| Crystal | Functional | Remark | Reaction energy (each species adsorbed separately) [eV] |
|---|---|---|---|
| reaction Mo((CH3)3CN)Cl* → Mo((CH3)3CN)* + Cl* on Mo(110) | r²SCAN+rVV10//rev-vdW-DF2 | this method puts whole depositions too far uphill; a bond is so stretched that an adsorbate may be little more than its pieces; a ligand is bound by another atom than usual | -0.26 |
| loss of a C atom from CCHCCHCHCC* to the Ru(0001) surface, leaving CCHCHCCHC* + C* | RPBE//rev-vdW-DF2 | not checked against measurements | -0.66 |